Calculated properties

formula  symmetry  system  method  remark  substitutional energy [eV]
MgLaAg  #157  Pt_Ag defect (next to 3 La and 6 Mg), 1 of 9 replaced  PET-MAD-S 1.6 (machine-learned potential)  -  -1.96
Ag2CuSbS4  I-42m  P substituting for S, 1 in 16  r²SCAN+SOC  doubtful: it includes the strain energy of another functional's geometry  1.06
NaCl-type gallium monotelluride  -  Au_Ga defect, 1 of 16 replaced  r²SCAN+SOC  doubtful  0.25
Ti3Mo3Ru7  #160  Hf_Mo defect (next to 4 Mo and 12 Ru), 1 of 12 replaced  GGA-PBEsol  -  -1.93